Computed values

crystal  system  functional  remark  result
perovskite CaTiO3 with 1 Ca substituting for Ti and 1 O vacancy per 8 formula units  lowest arrangement found, stress-free, space group P1, pseudocubic axes a ≤ b ≤ c, single domain at 0 K and fixed strain  DFT-LDA  the same calculation in r2SCAN+rVV10 missed its lab check; the cell is polar, so this may be a frozen ferroelectric's response; r2SCAN+rVV10 overestimates undoped CaTiO3's permittivity  effective dielectric constant along the b axis over a ±1 MV/cm field range 100; P_ind along b (E = 1 MV/cm, stiffer sense) 7.44 μC/cm2; stored energy density ∫E dP from 0 to 1 MV/cm along b, on the stiffer side of the P–E curve 3.54 J/cm³; P(1 MV/cm) − P(0) along the softer sense of b 10.10 μC/cm2; dielectric energy density at 1 MV/cm applied in the more easily polarised sense of the b axis 5.30 J/cm³
perovskite modification of SrTiO3  (111) film at -0.5% biaxial strain, space group P-1, pseudocubic axes a ≤ b ≤ c, single domain at 0 K and fixed strain  r2SCAN+rVV10 with PBEsol's Born charges and ε∞  this method missed its lab check; functionals disagree on whether it's polar; its symmetry isn't settled; omits the quantum motion that keeps real SrTiO3 non-polar  relative permittivity normal to the film between −1 and +1 MV/cm 272; out-of-plane induced polarization at 1 MV/cm 23.97 μC/cm2; dielectric energy storage density under a field of 1 MV/cm perpendicular to the film 6.44 J/cm³
(001)-oriented TiO2/GeO2 superlattice in the rutile structure  3 and 1 cation planes in turn, stress-free, space group Amm2, the ideal rutile cell's axes a ≤ b, single domain at 0 K and fixed strain  r2SCAN+rVV10 with PBEsol's Born charges and ε∞  this method missed its lab check; the cell is polar, so this may be a frozen ferroelectric's response; undoped rutile TiO2 comes out much too soft  finite-field dielectric constant along the stacking direction between ±1 MV/cm 103; field-induced out-of-plane polarization at 1 MV/cm 8.99 μC/cm2; energy storage density at 1 MV/cm perpendicular to the layers 4.37 J/cm³
perovskite SrTiO3:Ga,F (1 Ga_Ti + 1 F_O per 4 f.u.)  lowest arrangement found, stress-free, space group Pm, pseudocubic axes a ≤ b ≤ c, single domain at 0 K and fixed strain  r2SCAN+rVV10 with PBEsol's Born charges and ε∞  this method missed its lab check; the cell is polar, so this may be a frozen ferroelectric's response; omits the quantum motion that keeps real SrTiO3 non-polar  a-axis relative permittivity between −1 and +1 MV/cm 75.2; induced polarization along the a axis at 1 MV/cm for the stiffer field polarity 6.42 μC/cm2; energy-storage density W at E = 1 MV/cm (E ∥ a, stiffer sense) 3.06 J/cm³; P_ind at 1 MV/cm along the more polarizable of +a and −a 6.72 μC/cm2; volumetric energy density on charging to 1 MV cm⁻¹ in the dielectrically softer sense along a 3.24 J/cm³
Ruddlesden-Popper Sr3Ti2O7 with 2 La for Sr and 2 Na for Sr in 2 formula units  lowest arrangement found, stress-free, space group Cc, the ideal Ruddlesden-Popper cell's axes a ≤ b, single domain at 0 K and fixed strain  r2SCAN+rVV10 with PBEsol's Born charges and ε∞  this method missed its lab check; the cell is polar, so this may be a frozen ferroelectric's response  a-axis relative permittivity between −1 and +1 MV/cm 71.0; induced polarization along the a axis at 1 MV/cm for the stiffer field polarity 5.96 μC/cm2; energy-storage density W at E = 1 MV/cm (E ∥ a, stiffer sense) 2.92 J/cm³; P_ind at 1 MV/cm along the more polarizable of +a and −a 6.43 μC/cm2; volumetric energy density on charging to 1 MV cm⁻¹ in the dielectrically softer sense along a 3.08 J/cm³
perovskite SrTiO3:Sc,F (1 Sc_Ti + 1 F_O per 4 f.u.)  lowest arrangement found, stress-free, space group P1, pseudocubic axes a ≤ b ≤ c, single domain at 0 K and fixed strain  DFT (PBEsol)  the same calculation in r2SCAN+rVV10 missed its lab check; functionals disagree on how polar it is; the cell is polar, so this may be a frozen ferroelectric's response; omits the quantum motion that keeps real SrTiO3 non-polar  a-axis relative permittivity between −1 and +1 MV/cm 109; induced polarization along the a axis at 1 MV/cm for the stiffer field polarity 9.44 μC/cm2; energy-storage density W at E = 1 MV/cm (E ∥ a, stiffer sense) 4.08 J/cm³; P_ind at 1 MV/cm along the more polarizable of +a and −a 9.75 μC/cm2; volumetric energy density on charging to 1 MV cm⁻¹ in the dielectrically softer sense along a 4.23 J/cm³
perovskite CaTiO3:Ta,N (1 Ta_Ti + 1 N_O per 8 f.u.)  lowest arrangement found, stress-free, space group P1, pseudocubic axes a ≤ b ≤ c, single domain at 0 K and fixed strain  DFT-LDA  the same calculation in r2SCAN+rVV10 missed its lab check; functionals disagree on how polar it is; the cell is polar, so this may be a frozen ferroelectric's response; r2SCAN+rVV10 overestimates undoped CaTiO3's permittivity  effective dielectric constant along the b axis over a ±1 MV/cm field range 137; P_ind along b (E = 1 MV/cm, stiffer sense) 10.79 μC/cm2; stored energy density ∫E dP from 0 to 1 MV/cm along b, on the stiffer side of the P–E curve 4.56 J/cm³; P(1 MV/cm) − P(0) along the softer sense of b 13.31 μC/cm2; dielectric energy density at 1 MV/cm applied in the more easily polarised sense of the b axis 4.80 J/cm³
(110)-oriented rock-salt MgO/CaO superlattice  1 and 1 cation planes in turn, stress-free, space group P4/mmm, pseudocubic axes a ≤ b, single domain at 0 K and fixed strain  DFT (PBEsol)  not checked against measurements; r2SCAN+rVV10 misses the rise in permittivity seen in real (Be,Mg)O films  finite-field dielectric constant along the stacking direction between ±1 MV/cm 34.2; field-induced out-of-plane polarization at 1 MV/cm 2.94 μC/cm2; energy storage density at 1 MV/cm perpendicular to the layers 1.49 J/cm³